crystal & space group & case & functional & remark & result \\
\hline
MnPt2Ga & Fm-3m & - & PBEsol & - & formation energy -0.43 eV/atom \\
trigonal Al₂BAs₃ & P3m1 & under biaxial strain of +3% in the (0001) plane & MACE-MPA-0 (machine-learned potential) & - & volume 21.3 A^3/atom \\
BeHgMnTe3 & Imm2 & - & PBEsol & not the ground state & magnetic moment 0.83 μB/atom \\
In5GaAs2Sb4 & P3m1 & - & PBEsol & - & c44 18.97 GPa; ν (Hill average) 0.293; Vickers hardness H_V from an empirical formula 3.371 GPa; isotropic aggregate V_P 3.683 km s⁻¹; polycrystalline transverse sound velocity 1.994 km s⁻¹; Debye temperature from elastic constants 209.6 K \\